First-principles data

[r2SCAN+rVV10 with HSE06 band edges] Al2BiSb (I-42d), Al vacancy (remark: further charges may be stable): transition level above valence band (-1/-2) = 0.41 eV, transition level below conduction band (-1/-2) = 0.85 eV, transition level above valence band (-2/-3) = 0.73 eV, transition level below conduction band (-2/-3) = 0.54 eV